First-principles data

Ba1 Ni3 (space group P6_3/mmc, no. 194) was studied in r2SCAN, where its mean Bader charge (Ba) equals 1.16 e and its mean Bader charge (Ni) equals -0.39 e. Ba2W3O10 (space group C2/m) was studied in r2SCAN+U, where its electron mass (at 23° from the normal to the bc plane) equals 1.7 m_e, its electron mass (along b) equals 2.4 m_e and its electron mass (at 23° from c) equals 2.7 m_e.